Calculated properties

Crystal & Space group & Case & Theory & Remark & Surface energy γ [J/m2] \\
\hline
CoNi & R-3m & (01-12) surface & DFT (r2SCAN) & - & 2.28 \\
Ba3Sr3Bi2N2 & P63/mmc, No. 194 & (10-12)-oriented surface & r2SCAN+rVV10 & - & 0.74 \\
Lu8O11 & Cc, No. 9 & (11-1)-oriented surface & DFT-PBEsol & - & 1.21 \\
Zr5Pt2In4 & Pbam, No. 55 & (310)-oriented surface & DFT (r2SCAN) & - & 1.47 \\
Cs2SiF6 & Fm-3m, No. 225 & (551)-oriented surface & r2SCAN+rVV10 & - & 0.25 \\
Tl2HfO3 & Pnma, No. 62 & (100)-oriented surface & r2SCAN+rVV10 & - & 0.50 \\
Hf7Zr8WO32 & I-42m & (100) surface & DFT (r2SCAN) & - & 2.16 \\
FeWN2 & P63/mmc, No. 194 & (10-12)-oriented surface & DFT (r2SCAN) & perhaps lowered by a distortion & 2.32 \\
Sr2MgCl6 & P-3, No. 147 & (0001)-oriented surface & r2SCAN+rVV10 & - & 0.28 \\
Mg24IrN15 & R-3, No. 148 & (0001)-oriented surface & DFT (r2SCAN) & - & 1.14 \\
tetragonal InTe & I4/mcm & (100) surface & DFT (r2SCAN) & - & 0.16 \\
W4Ir4In3Ga & P-43m, No. 215 & (110)-oriented surface & DFT-PBEsol & - & 2.04 \\
In3BiTe & P21/m, No. 11 & (001)-oriented surface & r2SCAN+rVV10 & - & 0.38 \\
Ti3C & P-3m1, No. 164 & (0001)-oriented surface & DFT-PBEsol & - & 1.95 \\
SrC2-II & - & (111)-oriented surface & r2SCAN+rVV10 & - & 0.56 \\
La2BC & Cmcm & (010) surface & DFT (r2SCAN) & - & 0.41 \\